First-principles data

Ga7Te10 [R32, no. 155], substitutional Hg on the Ga site (Hg_Ga) (site 1 of 3), on 1 of 14 sublattice sites
functional: SevenNet-l3i5 (machine-learned potential)
substitution energy: 0.46 eV